{"compound": "Pa2GeO6", "space_group": "#11", "method": "r2SCAN+rVV10", "bulk modulus B0 [GPa]": 131}
{"compound": "Mo5O12", "space_group": "#167", "method": "r2SCAN+U", "bulk modulus B0 [GPa]": 58}
{"compound": "Cu6PtO8", "space_group": "Immm", "method": "r²SCAN", "bulk modulus B0 [GPa]": 133}
{"compound": "Zr9Ga2C6", "space_group": "#12", "method": "r²SCAN", "bulk modulus B0 [GPa]": 120}
{"compound": "Sc2Hf3ZrC4N2", "space_group": "#51", "method": "r²SCAN", "bulk modulus B0 [GPa]": 231}
{"compound": "RbCr3O5", "space_group": "#11", "method": "r²SCAN", "bulk modulus B0 [GPa]": 116}
{"compound": "W3ReC4", "space_group": "#187", "method": "r²SCAN", "bulk modulus B0 [GPa]": 414}
{"compound": "Rh4Ge3Sb6Se3", "space_group": "R-3", "method": "r2SCAN+rVV10", "bulk modulus B0 [GPa]": 95}
{"compound": "K3MoO5", "space_group": "#15", "method": "r2SCAN+U", "bulk modulus B0 [GPa]": 26}
{"compound": "Pb2CoTaO6", "space_group": "#225", "method": "r²SCAN", "bulk modulus B0 [GPa]": 195}
{"compound": "BaVO3", "space_group": "Pm-3m", "method": "r²SCAN", "bulk modulus B0 [GPa]": 187}
{"compound": "Rh4Pd2Be5", "space_group": "I4/mmm", "method": "r²SCAN", "bulk modulus B0 [GPa]": 210}